## wurtzite BeO (space group P63mc), Li atom occupying a Be lattice site, charge state -1
r2SCAN results
remark: such values missed their lab check, which had only other elements; functionals differ on Be's initial-state shifts
initial-state Be 1s binding-energy shift from the perfect crystal (mean over 10 atoms 2.7 Å from the defect's centre): -0.81 eV